Calculations on V5SiC2 in I4/mcm (element: C, hole: whole) with r²SCAN, with a whole hole yield a first inflection point of the C K-edge with a full core hole of 283.3 eV, a C K-edge first-peak energy with a full core hole of 285.6 eV, a σ_abs at the first C K-edge XAS peak (FCH) of 3.413 Mb and a position of the carbon K-edge absorption maximum in the full core-hole (FCH) approximation of 285.6 eV.